Ta on a lattice site (TaSi) in diamond cubic elemental silicon (charge -1, spin 1, about Td symmetry, nucleus: Si with 4 Si at 2.34 to 2.36 Å, 3.89 Å from the atom with the most spin, mean of 12 alike) was studied in r²SCAN on HSE06 geometries, where its Voronoi spin population of the atom equals 0.020 electrons.